Simulation summary

Calculations on ZnO (P63mc) with Nb on 6.25% of the Zn sites (2.6×10²¹ cm⁻³) (periodic array of neutral dopants, at the undoped r2SCAN lattice, no spin-orbit coupling) with TASK on r²SCAN geometries (remark: not checked against measurements) yield a shift of the valence band edge on doping (aligned at the host's cores) of 0.001 eV, a spectral weight kept by the valence band edge of 72 %, a share of the valence band edge on Nb of 0.1 %, a spin splitting of the valence band edge (minority minus majority) of 0.007 eV, a shift of the conduction band edge on doping (aligned at the host's cores) of -0.119 eV and a spectral weight kept by the conduction band edge of 94 %.